| compound | system | method | remark | result |
|---|---|---|---|---|
| amorphous oxide of Ga and Zn in the atomic ratio 1:2 | O atom (neighbours Ga at 1.82 Å (which has 4 O), Ga at 1.89 Å (4 O), Zn at 2.00 Å (4 O)), defect-free, melt-quenched sample 5 | r2SCAN meta-GGA | not checked against measurements; a learned potential made the glass | initial-state O 1s core-level binding energy shift relative to the O average in the defect-free film 0.18 eV |
| amorphous oxide of In and Ga in the atomic ratio 1:2 | O atom (bonded to 1 In and 2 Ga; 2.69 Å from the defect) at interstitial H (charge -1; as H on metal; nearest metals In at 1.8 Å, Ga at 1.9 Å, Ga at 2.6 Å, In at 2.7 Å and Ga at 3.2 Å) | r2SCAN meta-GGA | not checked against measurements; a learned potential made the glass; usually not the lowest form at this charge; without the cell's charged background, about 0.2 eV higher per unit of positive charge; with the core hole its sign may differ | initial-state O 1s core-level binding energy shift relative to the O average in the defect-free film -0.14 eV; O 1s binding energy shift in the initial-state approximation, relative to the same atom without the defect -0.47 eV |
| amorphous In-Ga-Zn-O (In:Ga:Zn = 10:1:1) | O atom (neighbours Ga at 1.86 Å (which has 4 O), In at 2.18 Å (5 O), In at 2.41 Å (5 O), In at 2.42 Å (6 O); 2.45 Å from the defect) at interstitial H (charge -1; as H on metal; nearest metals In at 1.9 Å, In at 2.1 Å, Ga at 2.3 Å, Ga at 2.6 Å and In at 2.8 Å) | r2SCAN meta-GGA | not checked against measurements; a learned potential made the glass; usually not the lowest form at this charge; without the cell's charged background, about 0.2 eV higher per unit of positive charge; with the core hole its sign may differ | initial-state O 1s core-level binding energy shift relative to the O average in the defect-free film 0.43 eV; O 1s binding energy shift in the initial-state approximation, relative to the same atom without the defect 0.62 eV |
| amorphous Ga-Zn oxide (Ga:Zn = 1:1) | O atom (bonded to 2 Ga and 2 Zn; 2.73 Å from the defect) at an O vacancy (charge +2; the missing O was bonded to 4 Zn; nearest metals Zn at 1.8 Å, Zn at 2.1 Å, Zn at 2.4 Å, Zn at 2.5 Å and Ga at 3.0 Å) | r2SCAN meta-GGA | not checked against measurements; a learned potential made the glass; without the cell's charged background, about 0.2 eV higher per unit of positive charge; with the core hole its sign may differ | initial-state O 1s core-level binding energy shift relative to the O average in the defect-free film 0.69 eV; O 1s binding energy shift in the initial-state approximation, relative to the same atom without the defect 0.22 eV |
| amorphous In-Ga-Zn oxide (In:Ga:Zn = 5:1:6) | O atom (bonded to 4 In; 3.96 Å from the defect) at interstitial H (charge -1; as H on metal; nearest metals Zn at 1.7 Å, In at 1.9 Å, Zn at 2.2 Å, Zn at 3.3 Å and In at 3.5 Å) | r2SCAN meta-GGA | not checked against measurements; a learned potential made the glass; usually not the lowest form at this charge; without the cell's charged background, about 0.2 eV higher per unit of positive charge; with the core hole its sign may differ | initial-state O 1s core-level binding energy shift relative to the O average in the defect-free film 0.19 eV; O 1s binding energy shift in the initial-state approximation, relative to the same atom without the defect -0.23 eV |
| amorphous In-Ga-Zn oxide (In:Ga:Zn = 3:2:1) | O atom (bonded to 3 In; 3.69 Å from the defect) at an O vacancy holding one H (charge +1; as H on metal; the missing O was bonded to 2 In, 1 Ga and 1 Zn; nearest metals Ga at 1.9 Å, Zn at 2.1 Å, In at 2.3 Å, In at 2.7 Å and In at 3.2 Å) | r2SCAN meta-GGA | not checked against measurements; a learned potential made the glass; without the cell's charged background, about 0.2 eV higher per unit of positive charge; with the core hole its sign may differ | initial-state O 1s core-level binding energy shift relative to the O average in the defect-free film 0.03 eV; O 1s binding energy shift in the initial-state approximation, relative to the same atom without the defect 0.09 eV |
| amorphous oxide of Ga and Zn in the atomic ratio 1:5 | O atom (bonded to 4 Zn; 1.68 Å from the defect) at interstitial H (charge +1; as a hydroxyl; nearest metals Zn at 2.3 Å, Zn at 2.4 Å, Zn at 2.4 Å, Ga at 2.6 Å and Zn at 3.1 Å) | r2SCAN meta-GGA | not checked against measurements; a learned potential made the glass; includes a lasting rearrangement of the glass; without the cell's charged background, about 0.2 eV higher per unit of positive charge; with the core hole its sign may differ | initial-state O 1s core-level binding energy shift relative to the O average in the defect-free film 0.10 eV; O 1s binding energy shift in the initial-state approximation, relative to the same atom without the defect 0.64 eV |
| amorphous In-Ga-Zn-O (In:Ga:Zn = 2:3:1) | O atom (bonded to 1 In, 1 Ga and 1 Zn; 3.92 Å from the defect) at an O vacancy (charge 0; the missing O was bonded to 2 In and 1 Ga; nearest metals Ga at 1.5 Å, In at 2.4 Å, In at 2.5 Å, Zn at 2.9 Å and Ga at 2.9 Å) | r2SCAN meta-GGA | not checked against measurements; a learned potential made the glass; with the core hole its sign may differ | initial-state O 1s core-level binding energy shift relative to the O average in the defect-free film -0.81 eV; O 1s binding energy shift in the initial-state approximation, relative to the same atom without the defect 0.17 eV |